Calculated properties

According to scalar-relativistic MP2, a single gas-phase pair of neutral Re and Au atoms (collision: head-on, energy: CM frame, electronic state: lowest found) (remark: not checked against measurements; lacks spin-orbit coupling, which matters here) has a classical turning point at 1 eV of 2.032 Å, a classical turning point at 30 eV of 1.516 Å, a classical turning point at 100 eV of 1.249 Å and a classical turning point at 300 eV of 1.014 Å.

According to HSE06 on r2SCAN geometries, an O atom (bonded to 2 In and 1 Ga; 3.31 Å from the defect) at an O vacancy (charge +2; the missing O was bonded to 1 In and 2 Ga; nearest metals Ga at 1.7 Å, Ga at 1.8 Å, In at 2.1 Å, Ga at 3.0 Å and Ga at 3.2 Å) in a-InGaO (In:Ga = 1:1) (remark: such values missed their lab check; a learned potential made the glass) has a NQCC C_Q for ¹⁷O of 5.65 MHz.

According to CCSD(T)//PBE0-D3(BJ), the gas-phase reaction SiH2I2 + NH3 → SiH2I(NH2) + HI (remark: not checked against measurements; the barrier from the reactants' complex may be much higher) has an enthalpy of activation at 298 K (one step, relative to separated reactants) of 16.9 kJ/mol.

At the one-shot HSE06 on r2SCAN+rVV10 orbitals and geometries level, a slab model of the orthorhombic Pca21 ZrO2 (101) surface (free-standing, 8 cation layers) (uncapped film with its in-plane lattice relaxed, polar direction c, areas of the unrelaxed cut, sides named by that cut's polarization) (remark: not checked against measurements; the film left that phase as it relaxed, and what it became depends on the search; the k-mesh can miss a band edge) shows an ionization potential of the positively poled surface of 6.30 eV, an IP on the negative side of the polarization of 7.36 eV, an electron affinity (positive polarization face) of 1.97 eV, a P− surface electron affinity of 3.03 eV and a computed VBM–CBM gap (counting any surface states) of 4.33 eV.

According to hybrid DFT (HSE06), F on N's site in wurtzite GaN (P63mc) (in its lowest form at each charge) (remark: not checked against measurements) has a hydrostatic strain-induced shift in formation energy for charge state q = 0 at ΔV/V = -1.5% of 106 meV, a hydrostatic strain-induced shift in formation energy for charge state q = 0 at ΔV/V = +1.5% of -110 meV, a strain-induced shift in formation energy under -2% in-plane biaxial strain on (001), charge state q = 0 of 14 meV, a strain-induced shift in formation energy under +2% in-plane biaxial strain on (001), charge state q = 0 of -162 meV, a formation energy at -1% strain under [100] uniaxial stress relative to the unstrained crystal, charge state 0, energetically most favourable orientation of -72 meV and a formation energy at +1% strain under [100] uniaxial stress relative to the unstrained crystal, charge state 0, energetically most favourable orientation of -75 meV.

At the DFT (r2SCAN) level, Ta migration by the interstitial mechanism in Ti2N (P42/mnm) shows a magnetic moment of Ta in the lowest-energy state of 0.0 μB, a relaxation volume Ω_rel of the lowest-energy state of 13.7 Å³ and a shortest Ta-N distance in the lowest-energy state of 2.08 Å.

According to DFT (r2SCAN), an In atom (bonded to 5 O and 1 H; to 5 O without the defect; 2.06 Å from the defect) at interstitial H (charge -1; as H on metal; nearest metals In at 1.9 Å, In at 2.1 Å, In at 2.8 Å, In at 2.8 Å and Zn at 2.9 Å) in amorphous InGaZnO4 of low density (4.75 g/cm³) (remark: not checked against measurements; a learned potential made the glass; the structure isn't a minimum in HSE06; usually not the lowest form at this charge; without the cell's charged background, about 0.2 eV higher per unit of positive charge; with the core hole its sign may differ) has an In 1s binding energy shift in the initial-state approximation, relative to the In mean in the pristine film of 0.06 eV and an initial-state In 1s core-level binding energy shift relative to the same atom in the defect-free structure of -0.24 eV.

According to PBE0-D3(BJ)/SMD//B3LYP-D4, H3O⁺-promoted hydrolysis of the Si–F bond of SiH3-F in aqueous acid (3 additional explicit H₂O, etchant at 1 mol L⁻¹, associative reaction path) (remark: this method missed its lab check; the change with temperature is unreliable; probably too high, as the hydronium must stay beside the bond) has a log10 of the Eyring rate constant per bond (s⁻¹) at 80 °C and 1 M etchant of 1.3 and a log10 of the Eyring rate constant per bond (s⁻¹) at 160 °C and 1 M etchant of 2.0.

According to r2SCAN+rVV10, the reaction AlBr2* + F* + SiBr4(g) → AlBr3* + SiFBr3(g) at a top Al atom (originally bonded to 3 O and 3 F) on surface-fluorinated α-Al2O3(0001), 15.3 F nm⁻² (1.37 nm² surface cell) (remark: not checked against measurements; a state may be metastable) has an energy change on ligand uptake of 0.72 eV.

At the DFT (PBEsol) level, the band of the wag of SiH2 bonded to Cl and Ge (one mode per cell) at the reacting site before the step SiH2Cl* → SiH* + HCl(g) (at two bonded surface atoms (Ge-SiH2Cl and Ge-H)) on otherwise H-covered Si(110) (1.3 nm² cell) shows a harmonic frequency ω of 749 cm-1.

At the r2SCAN+rVV10//rev-vdW-DF2 level, Mo(OH)/Mo3Si(110) (Si-terminated) (remark: the same calculation in rev-vdW-DF2 missed its lab check) shows a formation energy with Mo(s), H2O(g) and H2(g) as reference states of -0.13 eV.

At the HSE06 on r2SCAN+rVV10 geometries level, o-ZrO2:Ge (Pca2₁, 6.25% of cations) with the dopants filling successive neighbouring cation planes stacked along [010] (Pbcm-mediated uniform switching, O displaced through the metal planes, Zr30Ge2O64 supercell, no external stress) shows a computed VBM–CBM gap (at the transition state) of 4.67 eV.

According to optB88-vdW//rev-vdW-DF2, cyclo[CH2CH2CH2CH2CH2CH2CH2CH] adsorbed on Ir(211) (remark: the same calculation in rev-vdW-DF2 missed its lab check) has a ΔEf [CH4(g)/H2(g) reference] of 4.56 eV.

At the PBEsol on r2SCAN+rVV10 geometries level, a (-201)-oriented freestanding β-Ga2O3 (C2/m) film 6 cation layers thick (indexed on a 12.2 × 3.0 × 5.8 Å cell, 2×1 cell, with 2 × (O replaced by 2 F) on each face per 45 Å² cell) (remark: not checked against measurements) shows a specific surface energy (mean of both faces, relative to the crystal and free HF and H2O at 0 K) of -0.18 J/m2, an energy relative to the bulk β (C2/m) phase and free HF and H2O at 0 K of -42.5 meV per cation, a total-energy change per oxygen atom of the bare film replaced by 2 F, with uptake of HF and release of H2O (exothermic if negative) of -1.535 eV and a magnitude of the vacuum-level offset between the two faces of 0.00 eV.

At the transition-state theory on rev-vdW-DF2//r2SCAN+rVV10 level, the reaction N-SiCl3* + N2H4 → N-SiCl2(NHNH2)* + HCl (co-reactant's ligand exchange; following N-H* + SiCl4 → N-SiCl3* + HCl; the grafted Si is bonded to one NH of the surface) on β-Si3N4(0001) with 6.0 NH2 and 6.0 NH per nm² (1.50 nm² cell) (remark: r2SCAN+rVV10 missed its lab check on barriers; the products lie above the transition state) shows a log rate (base 10, s⁻¹ per free site) with the gas at 1 Torr as the initial state, at 100 °C of -1.2, a log rate (base 10, s⁻¹ per free site) with the gas at 1 Torr as the initial state, at 200 °C of -0.8, a log rate (base 10, s⁻¹ per free site) with the gas at 1 Torr as the initial state, at 300 °C of -0.5, a log rate (base 10, s⁻¹ per free site) with the gas at 1 Torr as the initial state, at 400 °C of -0.3, a log10(k/s⁻¹) from the adsorbed state at 100 °C of 4.6 and a log10(k/s⁻¹) from the adsorbed state at 200 °C of 6.5.

At the PBE0-D3(BJ)//ωB97X-D3(BJ) level, the reaction TaH2(g) + e⁻ → TaH⁺(g) + H(g) + 2e⁻ (remark: not checked against measurements; a ground state's spin is unsure) shows a 0 K thermochemical limit for the reaction of 10.05 eV.

According to RPBE on rescaled r2SCAN geometries, a free-standing 0.64 nm diameter [100] nanowire of orthorhombic PtSi (Pnma, No. 62) (12-atom Pt6Si6 repeat unit, axial transport at 300 K) (remark: not checked against measurements; partly reconstructed from the ideal cut) has a ballistic conductance Gb with EF shifted by -0.2 eV of 1.35 G₀, a ballistic conductance Gb with EF shifted by -0.1 eV of 0.230 G₀, a ballistic conductance Gb with EF shifted by +0.1 eV of 0.326 G₀ and a ballistic conductance Gb with EF shifted by +0.2 eV of 1.74 G₀.

At the DFT (r2SCAN) level, F trapped at a vacancy of N in trigonal Ta2N (P-31m, No. 162) (lowest-energy N site, F coordinated by 4 Ta and 2 N) shows a F LVM energy (lowest of 3 modes, fixed host) of 56 meV, an energy quantum of the second-highest of the three localised fluorine vibrations with the host held fixed of 64 meV and an energy of the highest of the three local vibrational modes of F in a frozen host lattice of 64 meV.

At the DFT (PBEsol) level, orthorhombic antipolar ZrO2 (space group No. 61, Pbca) containing tin on 12.5% of its cation sites (fully relaxed Zr28Sn4O64 supercell, one special quasi-random structure) (remark: not checked against measurements) shows a shortest edge length of the pseudo-cubic unit cell of 5.022 Å, an intermediate axis length of the pseudocubic unit cell of 5.072 Å and a longest pseudocubic lattice parameter of 5.243 Å.

At the ωB97X-D3(BJ) level, gaseous RuF6⁺ (quartet, cation of: ruthenium hexafluoride) (remark: a ground state's spin is unsure; the ion may have a lower form) shows an E_ZPE of 0.370 eV, a lowest vibrational frequency in the harmonic approximation of 50 cm-1 and a max. harmonic vib. freq. of 843 cm-1.

At the detailed balance with unit sticking on optB88-vdW//rev-vdW-DF2 level, Mo(321) with adsorbed HCl (remark: the same calculation in rev-vdW-DF2 missed its lab check on binding energies; some starts fell apart, so it may be short-lived) shows a log10 of the desorption rate constant in s⁻¹ at 200 °C of 10.5, a log10 of the desorption rate constant in s⁻¹ at 300 °C of 11.2 and a log10 of the desorption rate constant in s⁻¹ at 400 °C of 11.6.

According to HSE06 on r2SCAN geometries, an In atom (bonded to 5 O; 3.81 Å from the defect) at interstitial H (charge -1; as H on metal; nearest metals In at 1.7 Å, Ga at 1.9 Å, Zn at 2.9 Å, Ga at 3.0 Å and Ga at 3.2 Å) in amorphous In-Ga-Zn oxide (In:Ga:Zn = 3:1:2) (remark: such values missed their lab check, which had only other elements; a learned potential made the glass; usually not the lowest form at this charge) has a ¹¹⁵In C_Q of -142 MHz.

At the hybrid DFT (HSE06) level, Al,Ti-codoped t-HfO2 (P42/nmc) with 12.5% Al and 6.25% Ti on the cation sublattice and 3.12% of O sites vacant for charge compensation (fully relaxed Hf26Al4Ti2O62 supercell, one special quasi-random structure) (remark: not checked against measurements; the tetragonal cell is distorted, and is tetragonal only on average) shows a computed VBM–CBM gap (counting any defect levels) of 4.82 eV.

At the ωB97M-V/C-PCM//B3LYP-D4 level, Si–O bond cleavage in Si(OH)2F-OSi(OH)3 (a cluster model of SiO2) by HF2⁻ in aqueous solution (3 additional explicit H₂O, etchant at 1 mol L⁻¹, associative reaction path) (remark: this method missed its lab check) shows a Gibbs free energy barrier at 25 °C (largest rise from the reactants or any preceding minimum) of 30.2 kJ/mol and a log10 of the Eyring rate constant per bond (s⁻¹) at 25 °C and 1 M etchant of 7.5.

According to RPBE//rev-vdW-DF2, CH3NH adsorbed on Al/Ir-terminated IrAl(110) (remark: the same calculation in rev-vdW-DF2 missed its lab check) has a formation energy taking CH4(g), NH3(g) and H2(g) as reference states of 1.19 eV.

According to HSE06 (relaxed in HSE06), interstitial O in amorphous In-Ga-Zn oxide (In:Ga:Zn = 1:4:1) (at a site where it rests at charge 0 as a peroxide ion, with O bonded to Ga at 1.90 Å, Zn at 2.00 Å, and O bonded to Ga at 2.00 Å, Ga at 2.18 Å) (remark: a learned potential made the glass; not checked against measurements, and a related check on crystals missed; the RPA puts such levels lower in energy; one site in one model) has a (0/-2) transition level below the conduction band of 1.76 eV.

According to DD-PBE0 + transition-state theory with r2SCAN prefactors, H interstitial in 1:1:4 (In:Ga:Zn) amorphous In-Ga-Zn oxide (mean value over the sites) (remark: a learned potential made the glass; not checked against measurements; only 11 of 24 sites gave a value; in r2SCAN it would probably ionise first at some sites; a larger cell would probably lower r2SCAN's barrier at most sites) has a common logarithm of the jump frequency in s⁻¹, lowest-barrier step from H on a metal to a hydroxyl group, charge -1, 100 °C of -1.9, a common logarithm of the jump frequency in s⁻¹, lowest-barrier step from H on a metal to a hydroxyl group, charge -1, 250 °C of 2.5 and a common logarithm of the jump frequency in s⁻¹, lowest-barrier step from H on a metal to a hydroxyl group, charge -1, 400 °C of 4.9.

At the LAK on r2SCAN geometries level, a Zn atom (neighbours O at 1.93, 1.93, 2.00 and 2.00 Å; nearest metal Zn at 2.82 Å; 2.71 Å from the defect) at an O vacancy holding two H (charge +1; as two H on metals; the missing O was bonded to 4 Zn; nearest metals Zn at 1.7 Å, Zn at 2.0 Å, Zn at 2.5 Å, Zn at 3.2 Å and Zn at 3.5 Å) in a-InZnO (In:Zn = 1:3) (remark: a learned potential made the glass; the structure isn't a minimum in HSE06; this form is never the stable one in HSE06) shows an integrated s spin density within the atom's PAW sphere of -0.002 electrons, an atomic p spin population (PAW sphere) of -0.002 electrons and a local d spin magnetization in the PAW sphere of 0.004 electrons.

At the HSE06 ΔSCF level, a Si atom (bonded to 3 O at 1.60 to 1.64 Å and 1 Si at 2.42 Å; 1.2 Å from the defect's centre; 1.8 Å into the amorphous SiO2 from the interface) at an O vacancy (charge 0; 0.6 Å into the amorphous SiO2 from the interface) in a stack of SiO2 on Si(110) (remark: atoms' shifts narrowly missed their lab check; one small model of the interface; the frozen core made Si's shifts 12% too large in test molecules) shows a Si 2p chemical shift relative to the same atom in the absence of the defect of -0.71 eV.

At the scalar-relativistic Hartree-Fock level, an isolated pair of neutral C and Zr atoms (lowest electronic state found, classical scattering by the repulsive part of the potential, by centre-of-mass energy) (remark: not checked against measurements) shows a diffusion cross-section Q⁽¹⁾ at E = 100 eV of 2.49 Å², a diffusion cross-section Q⁽¹⁾ at E = 300 eV of 1.46 Å², a diffusion cross-section Q⁽¹⁾ at E = 1000 eV of 0.671 Å² and a diffusion cross-section Q⁽¹⁾ at E = 3000 eV of 0.290 Å².

According to DLPNO-CCSD(T)/CBS//B3LYP-D4 plus ωB97M-V/SMD solvation, the aqueous cleavage of the Si-N bond of SiF3-NHSiH3 (a cluster model of silicon nitride) by HF with H3O⁺ (3 further explicit waters, etchant at 1 mol/L, its parts already together, associative path) (remark: this method missed its lab check; in ωB97M-V/SMD it lies below a neighboring minimum, so is no barrier from that side) has a TS2 free energy referenced to the free reactants (H-transfer step, T = 25 °C) of 24.2 kJ/mol.

At the r2SCAN on HSE06 geometries level, Si replacing Hf paired with a native O interstitial in m-HfO2 (charge +1, spin 1/2, about C1 symmetry, nucleus: O with 1 O at 1.32 Å, 1 Si at 1.83 Å and 1 Hf at 2.68 Å, part of the defect and with the most spin) shows a site spin magnetisation (Voronoi-cell integration) of 0.483 electrons.